Ba2Zr3O8 (space group C2/m)
functional: DFT-r2SCAN
electron effective mass in a direction tilted 10 degrees from the c axis: 1.0 m₀
electron effective mass along b: 1.9 m₀
effective electron mass at 10° to the a* axis: 2.8 m₀

RbFe(SeO3)(SeO4) (space group R-3m)
functional: r2SCAN+U
conduction-band effective mass parallel to the ab plane: 3.6 m₀

LaAsP (space group P21/c)
functional: DFT-r2SCAN
effective electron mass at 18° to the a* axis: 0.26 m₀
electron effective mass along b: 0.49 m₀
electron effective mass in a direction tilted 18 degrees from the c axis: 0.96 m₀

K2SiTe3O12 (space group R-3m)
functional: DFT-r2SCAN
conduction-band effective mass parallel to the ab plane: 0.37 m₀
effective mass of electrons along the crystallographic c axis: 0.31 m₀

Sb2O3 (space group C2/m)
functional: r2SCAN+rVV10
me* (12° from [100]): 0.43 m₀
electron effective mass along b: 1.6 m₀
electron effective mass along a direction 12° from the reciprocal axis c*: 2.5 m₀

C7H7NO6Zn (space group C2/c)
functional: r2SCAN+rVV10
electron effective mass in a direction tilted 4 degrees from the c axis: 2.7 m₀
effective electron mass at 4° to the a* axis: 4.7 m₀
electron effective mass along b: 5.1 m₀

MgMnV4O12 (space group C2)
functional: r2SCAN+U
electron effective mass in a direction tilted 10 degrees from the c axis: 3.6 m₀
effective electron mass at 10° to the a* axis: 14 m₀
electron effective mass along b: 15 m₀

AcMn2PaO8 (space group I-4)
functional: r2SCAN+U
conduction-band effective mass parallel to the ab plane: 8.6 m₀
effective mass of electrons along the crystallographic c axis: 22 m₀

SrAgSbSe3 (space group P21/m)
functional: r2SCAN+rVV10
electron effective mass along b: 0.13 m₀
me* (5° from [100]): 0.34 m₀
electron effective mass along a direction 5° from the reciprocal axis c*: 7.0 m₀

Gd4ReBr4 (space group P4/ncc)
functional: r2SCAN+rVV10
conduction-band effective mass parallel to the ab plane: 14 m₀
effective mass of electrons along the crystallographic c axis: 0.59 m₀

Mn2ScS4 (space group P41)
functional: DFT-r2SCAN
conduction-band effective mass parallel to the ab plane: 16 m₀
effective mass of electrons along the crystallographic c axis: 14 m₀

RbCeCuSe3 (space group Cmcm)
functional: r2SCAN+rVV10
me*[100]: 17 m₀

BaAl2Si2O8 (space group C2/c)
functional: DFT-r2SCAN
effective electron mass at 19° to the a* axis: 0.45 m₀
electron effective mass in a direction tilted 19 degrees from the c axis: 0.49 m₀
electron effective mass along b: 0.50 m₀

ThOBr (space group R-3m)
functional: r2SCAN+rVV10
conduction-band effective mass parallel to the ab plane: 3.4 m₀
effective mass of electrons along the crystallographic c axis: 1.8 m₀

C15H16N2S (space group P-1)
functional: r2SCAN+rVV10
electron mass 11° off the [01−1] direction: 0.98 m₀
electron mass 21° off the [1−1−1] direction: 1.9 m₀
electron mass 17° off the [111] direction: 6.0 m₀

LiAg2SbSe4 (space group I-4)
functional: r2SCAN+rVV10
conduction-band effective mass parallel to the ab plane: 0.17 m₀
effective mass of electrons along the crystallographic c axis: 0.15 m₀